[DD-r2SCAN] anatase (TiO2), vacant Ti site, N↑ − N↓ equivalent to 1 μB at q = -1 and 0 μB at q = -2, higher-lying local minimum at q = -2 (remark: one charge is never the lowest (negative U)): offset ΔQ of the potential energy curve minima for charge states -1 and -2 = 2.04 amu^½ Å, maximum atomic displacement between charge states -1 and -2 = 0.17 angstrom
[HSE06] interstitial H near the interface of pseudomorphic Ge on Si(001), 7.3 Å into the Ge from interface 1, bonded to 2 Ge at charge +1, bonded to 1 Ge at charge -1 (remark: one site in one model; one charge is only metastable; a charge may be bound only by the small cell; this method missed its lab check; includes rebonding): total mass-weighted displacement, 0/-1 = 9.1 amu^½ Å
[HSE06] tetragonal SrTiO3 in I4/mcm, substitutional Co impurity at the Ti site, N↑ − N↓ equivalent to 1 μB at q = 0 and 2 μB at q = -1, higher-lying local minimum at q = -1 (remark: the spin is unsure; a lower electronic state was found; depends on the cell's size; may include a distortion of the host itself): offset ΔQ of the potential energy curve minima for charge states 0 and -1 = 2.24 amu^½ Å, maximum atomic displacement between charge states 0 and -1 = 0.22 angstrom
[HISS] sapphire (Al2O3), H interstitial paired with a substitutional F impurity at the O site, N↑ − N↓ equivalent to 0 μB at q = +2 and 1 μB at q = +1, higher-lying local minimum at q = +2 (remark: one charge is never the lowest (negative U); the pair isn't bound at some charges): offset ΔQ of the potential energy curve minima for charge states +2 and +1 = 2.31 amu^½ Å, maximum atomic displacement between charge states +2 and +1 = 0.99 angstrom
[HSE06] interstitial O atom in the vicinity of the a-Al2O3/a-InGa3Zn2O8 interface, inside the amorphous Al2O3 film, 5.4 Å off interface 1, 0 state bonded to 1 aluminum and 1 oxygen, -2 state bonded to 3 aluminum (remark: one site in one model; a metastable level; this method missed its lab check; includes rebonding): total mass-weighted displacement, 0/-1 = 7.2 amu^½ Å
[DD-r2SCAN] HfZrO4 in Pc, substitutional N impurity at the O site, 2Hf+1Zr-coordinated O site (mean 2.11 Å), net spin polarization 0 μB in the +1 charge state and 1 μB in the 0 charge state (remark: one charge is never the lowest (negative U)): offset ΔQ of the potential energy curve minima for charge states +1 and 0 = 6.09 amu^½ Å, maximum atomic displacement between charge states +1 and 0 = 0.84 angstrom
[HSE06] hexagonal La2O3 in P-3m1, Ge on La's site, net spin 0 μB at charge -1 and 1 μB at charge -2 (remark: one charge is never the lowest (negative U)): offset ΔQ of the potential energy curve minima for charge states -1 and -2 = 7.74 amu^½ Å, maximum atomic displacement between charge states -1 and -2 = 0.84 angstrom
[HSE06] InGaZnO4 in P2/m, vacancy of In next to interstitial H, with its cations ordered, on the In site with 6 O neighbours at a mean 2.19 Å, net spin 1 μB at charge +1 and 0 μB at charge 0 (remark: one charge is never the lowest (negative U)): offset ΔQ of the potential energy curve minima for charge states +1 and 0 = 3.45 amu^½ Å, maximum atomic displacement between charge states +1 and 0 = 0.25 angstrom
[HSE06] zinc-blende GaAs in F-43m, C on As's site next to a vacancy of As, net spin 1 μB at charge +1 and 0 μB at charge 0 (remark: one charge is never the lowest (negative U)): offset ΔQ of the potential energy curve minima for charge states +1 and 0 = 9.30 amu^½ Å, maximum atomic displacement between charge states +1 and 0 = 0.80 angstrom
[DD-r2SCAN] wurtzite AlN, substitutional C impurity at the Al site, N↑ − N↓ equivalent to 1 μB at q = -2 and 0 μB at q = -3, higher-lying local minimum at q = -2 (remark: one charge is never the lowest (negative U)): offset ΔQ of the potential energy curve minima for charge states -2 and -3 = 1.45 amu^½ Å, maximum atomic displacement between charge states -2 and -3 = 0.15 angstrom
[HISS] wurtzite ZnO in P63mc, vacancy of O next to a vacancy of Zn, net spin 1 μB at charge +1 and 0 μB at charge 0: offset ΔQ of the potential energy curve minima for charge states +1 and 0 = 2.83 amu^½ Å, maximum atomic displacement between charge states +1 and 0 = 0.18 angstrom
[r2SCAN] monoclinic HfO2 in P21/c, F interstitial paired with a substitutional Ca impurity at the Hf site, N↑ − N↓ equivalent to 1 μB at q = -2 and 0 μB at q = -3, higher-lying local minimum at q = -2 (remark: one charge is never the lowest (negative U)): offset ΔQ of the potential energy curve minima for charge states -2 and -3 = 3.33 amu^½ Å, maximum atomic displacement between charge states -2 and -3 = 0.21 angstrom